Calculated properties

Co6BSi2 in P-62m, No. 189 was studied in PBEsol+SOC, where its net magnetic moment μ equals 0.47 Bohr magnetons per atom.

RuRh3Co2 in P3m1, No. 156 was studied in r²SCAN, where its net magnetic moment μ equals 0.57 Bohr magnetons per atom.